Computed values

RbAsTe2 [R3m, No. 160] | PBEsol | electron effective mass m* 0.11 m₀
Hf2SnZrSe8 [P3m1] | rVV10 (remark: doubtful: the gap is so narrow that the bands may be inverted) | electron effective mass m* 0.50 m₀